Formula	Space group	System	Method	Remark	Result
W3MoO12	Cm, #8	-	r2SCAN+rVV10	doubtful	average electron effective mass 0.59 mₑ
Zn2Cd3SSe4	R3m, #160	-	DFT (r2SCAN)	-	average electron effective mass 0.11 mₑ
Ba4SrGaAl5	P-6m2	In substituting for Ga, 1 in 4	DFT (r2SCAN)	-	lattice parameter a 6.037 angstrom; unit-cell parameter c 11.02 angstrom; average distance from the dopant site to its 5 nearest neighbors 3.589 angstrom; relative change in mean atomic volume 0.630 %
Ir2Nb(001) slab	I4_1/amd, #141	film thickness 12.0 Å	DFT (LDA)	-	work function 4.70 eV
BaIrRhB2	I-4m2	neutral Ba interstitial, 25-atom cell, from the pure elements	PET-MAD-S 1.6 (machine-learned potential)	-	energy of formation 3.41 eV
Hf6CoPd2	Amm2	(010) surface, 20.6 Å film	HSEsol	-	average DOS within approximately ±0.2 eV of the Fermi level 0.744 states/eV per atom
BiAgSr2(110) slab	Fm-3m, #225	film thickness 8.4 Å	TM	-	work function 3.01 eV
Cu3Ni	-	(001)-oriented slab, thickness ≈ 13 Å, indexed as {10-10} in the underlying hexagonal cell, In substituted for the outermost Cu	DFT-PBEsol	-	mean NN distance 2.479 angstrom; z_max − z_min of the atomic positions 12.36 angstrom; separation between a replacement atom and the closest atom in the rest of the thin film 2.673 angstrom
Ta3Nb3AsP5	P1	-	hybrid DFT (HSE06)	-	theoretical energy gap between occupied and unoccupied states 0.123 eV
RhPt4Al5	P4/m	(110) surface, 19.1 Å film	optPBE-vdW	-	theoretical Eg 0.00 eV
TiWCo4Ni2	Pmm2	-	PBEsol+DMFT	-	largest paramagnetic-state d-shell local moment at long times 0.290 Bohr magnetons; largest instantaneous d-shell magnetic moment 1.603 Bohr magnetons; quasiparticle mass enhancement 1.513
AlZn2CaSi	Imm2, #44	-	hybrid DFT (HSE06)	doubtful: it includes the strain energy of another functional's geometry	enthalpy of formation -0.32 eV per atom